Calculated properties

In3Ge2 [R-3m]
functional: r²SCAN
mean density of states in a window of roughly ±0.2 eV centred on E_F: 0.467 states/eV per atom

Hf3TiNb2N6 [C2/m], -1.5% uniaxial strain along [001]
functional: PBE
mean density of states in a window of roughly ±0.4 eV centred on E_F: 0.366 states/eV per atom
energy difference ΔE with respect to the unstrained lattice: 2.826 meV per atom
uniaxial stress (+ tensile, − compressive): -5.431 GPa